First-principles data

r²SCAN run on Hf2TiN2 (010) (C2/m) (remark: on (010), O next to Hf and Ti, H to Hf) finished: final-state energy for H2O dissociation onto adjacent sites (r2SCAN) = -3.00 eV
r²SCAN run on VFe2B4 (001) (Immm) (remark: on (001), next to Fe) finished: final-state energy for H2O dissociation onto adjacent sites (r2SCAN) = -0.39 eV
r²SCAN run on Ca2Fe2Ni15 (10-11) (R-3m) (remark: on (10−11), O next to Ca and Ni, H to Ni) finished: final-state energy for H2O dissociation onto adjacent sites (r2SCAN) = -1.99 eV
r²SCAN run on Nb5Sb4 (I4/m), (110) surface (remark: on (110), next to Nb) finished: final-state energy for H2O dissociation onto adjacent sites (r2SCAN) = -0.69 eV